Simulation summary

We ran DFT-PBEsol on NaAgCaPbCl₆ (space group R3, rhombohedral) and found that its conduction-band effective mass is 1.30 mₑ.